DFT results

According to DFT-r2SCAN, YWO₄ (Cmmm) (-1.5% biaxial strain in the (010) plane) has a density of states within about 0.2 eV of the Fermi level of 0.430 states/eV per atom and a mean in-plane stress, positive in tension of -8.579 GPa.